Calculated properties

Formula; System; Theory; Remark; BDE(0 K) [eV]
gas-phase dissociation TaCl4(StBu) → TaCl3(StBu) + Cl; -; B2GP-PLYP-D3(BJ)//ωB97X-D3(BJ); not checked against measurements; 3.60
the gas-phase dissociation Fe(CO)3(CNMe) → Fe(CO)2(CNMe) + CO; CNMe: methyl isocyanide; B2GP-PLYP-D3(BJ)//ωB97X-D3(BJ); "not checked against measurements; a ground state's spin is unsure; spin-contaminated; an electronic state is unsure"; 2.15
dissociation of gaseous Ru(CO)4(OH2) into Ru(CO)3(OH2) and CO; -; ωB97M-V//ωB97X-D3(BJ); not checked against measurements; 1.02
gas-phase dissociation AlH(iBu) → AlH + iBu; -; CCSD(T)//ωB97X-D3(BJ); not checked against measurements; 1.76
unimolecular decomposition of ReO2Cl3(g) to ReO2Cl2(g) and Cl(g); -; r2SCAN-D4//ωB97X-D3(BJ); not checked against measurements; 2.20
gas-phase dissociation Ir(C5Me5)(CO) → Ir(C5Me5) + CO; -; r2SCAN-D4//ωB97X-D3(BJ); "not checked against measurements; a ground state's spin is unsure"; 3.25
gas-phase dissociation SnF4(NHMe2) → SnF4 + HNMe2; -; B2GP-PLYP-D3(BJ)//ωB97X-D3(BJ); not checked against measurements; 1.49
the gas-phase dissociation ZnMeEt → ZnMe + C2H5; -; ωB97M-V//ωB97X-D3(BJ); not checked against measurements; 2.89
dissociation of gaseous IrF2(NH2) into IrF2 and NH2; -; B2GP-PLYP-D3(BJ)//ωB97X-D3(BJ); not checked against measurements; 2.75
the gas-phase dissociation HfCl4(thf) → HfCl4 + THF; thf: tetrahydrofuran; B2GP-PLYP-D3(BJ)//ωB97X-D3(BJ); not checked against measurements; 1.07
gas-phase dissociation Ta(NtBu)(NH2)3 → Ta(NH2)3 + NtBu; -; PBE0-D3(BJ)//ωB97X-D3(BJ); not checked against measurements; 6.11
the gas-phase dissociation CF3CF=CH2 → CF3CFCH + H; parent molecule: 2,3,3,3-tetrafluoropropene; CCSD(T)//ωB97X-D3(BJ); not checked against measurements; 4.93
unimolecular decomposition of ZrCl3Br(g) to ZrCl3(g) and Br(g); -; CCSD(T)//ωB97X-D3(BJ); not checked against measurements; 4.20
dissociation of gaseous Ca(OH)2 into Ca(OH) and OH; -; PBE0-D3(BJ)//ωB97X-D3(BJ); not checked against measurements; 4.43
the gas-phase dissociation GeH3Et → GeH2Et + H; -; PBE0-D3(BJ)//ωB97X-D3(BJ); not checked against measurements; 3.46
the gas-phase dissociation Ta(O)H(OiPr)2 → TaO(OiPr)2 + H; -; ωB97M-V//ωB97X-D3(BJ); not checked against measurements; 3.51
dissociation of gaseous HfCl4(AsH3) into HfCl4 and AsH3; -; B2GP-PLYP-D3(BJ)//ωB97X-D3(BJ); not checked against measurements; 0.43
gas-phase dissociation [Al(NMe2)3]2 → Al(NMe2)3 + Al(NMe2)3; -; B2GP-PLYP-D3(BJ)//ωB97X-D3(BJ); not checked against measurements; 2.07
unimolecular decomposition of CrBr4(g) to CrBr3(g) and Br(g); -; PBE0-D3(BJ)//ωB97X-D3(BJ); not checked against measurements; 1.87
gas-phase dissociation GaMe2Ph → GaMe2 + Ph; -; ωB97M-V//ωB97X-D3(BJ); not checked against measurements; 3.75
unimolecular decomposition of TaF4(NCO)(g) to TaF3(NCO)(g) and F(g); -; B2GP-PLYP-D3(BJ)//ωB97X-D3(BJ); not checked against measurements; 5.97
unimolecular decomposition of MgI(OH)(g) to Mg(OH)(g) and I(g); -; CCSD(T)//ωB97X-D3(BJ); not checked against measurements; 3.42
gas-phase dissociation CoCl2(NMe3) → CoCl2 + NMe3; -; B2GP-PLYP-D3(BJ)//ωB97X-D3(BJ); not checked against measurements; 1.37
dissociation of gaseous HfCl3(NCO) into HfCl3 and NCO; -; PBE0-D3(BJ)//ωB97X-D3(BJ); not checked against measurements; 5.40